Calculations on CaTiIrO6 (space group P-31c) with r²SCAN yield an absolute value of the spin moment μS at the Ir site (SOC included) of 1.06 μB and an absolute value of the spin moment μS at the O site (SOC included) of 0.16 μB.
With r²SCAN, we obtain for Fe2Pd9Sb (space group P4/mmm) an absolute value of the spin moment μS at the Fe site (SOC included) of 3.61 μB.